First-principles data

With HSE06, we obtain for a Cs dopant on a Ba site in barium gold antimonide (BaAuSb) in P6₃/mmc (1 in 8) a calculated energy separation between the highest filled and lowest empty states of 0.000 eV.